Computed values

Formula; Symmetry; Case; Theory; Density of states within about 0.4 eV of the Fermi level [states/eV per atom]
hexagonal Au₂InSn₃; P6̄m2, #187; neutral Au vacancy (next to 2 Au and 6 Sn), 36-atom cell; rMS-RPBEl; 0.449